Q: What does HSE give for Sc on Hf's site next to Y on Hf's site in HfO2 (Pca21)?
A: The metastable charge-state transition level (-1/-2) referenced to the VBM is 0.94 eV and the metastable charge-state transition level (-1/-2) under the CBM is 5.15 eV.